Ba2Sn3O8 (C2/m) | HSE | calculated band gap 3.91 eV
ScCuMnGe2 (I-4m2) | DFT-LDA | formation energy -0.35 eV per atom
TaTi5C3N3 (P4mm) | GGA-PBEsol | lowest optical phonon at the zone centre (negative if imaginary) 113.9 cm⁻¹ | resistivity from phonons at 300 K (in the basal plane) 21.02 μΩ cm | resistivity from phonons at 300 K (along c) 20.69 μΩ cm | electron-phonon coupling constant λ 0.650 | electrons' mean free path at 300 K 4.730 nm
Nb3Mo3Al2 (R32) | HSE | density of states within about 0.2 eV of the Fermi level 0.731 states/eV per atom
WNi2Al (P63/mmc) | OFR2 | density of states within about 0.2 eV of the Fermi level 0.739 states/eV per atom
WC-type ZrSe | PET-OMAD-S (machine-learned potential) | volume 19.4 Å³ per atom
TiPtNiZn (I-4m2), -2.25% uniaxial strain along [100], other dimensions held | vdW-DF-cx | mean Fermi velocity 1.628 10⁵ m/s | energy relative to the unstrained cell 4.733 meV/atom | uniaxial stress, positive in tension -5.325 GPa
InB5Sb6 (P3m1) | GGA-PBEsol | density of states within about 0.4 eV of the Fermi level 0.258 states/eV per atom
Rb2NbSeBr5 (I4mm) | PET-MAD-S 1.6 (machine-learned potential) | volume 32.6 Å³ per atom
GeN (Pnnm) | r²SCAN | density 4.929 g/cm³ | mean distance to the nearest neighbour 1.842 Å | lattice constant a 4.947 Å | lattice constant b 7.706 Å | lattice constant c 3.063 Å | mean distance from Ge to its 3 nearest neighbours 1.849 Å
BaAg2VS4 (I222) | HSE | largest spin moment on one atom 0.991 μB
VNbC2 (R-3m) | AM05 | formation energy -0.53 eV per atom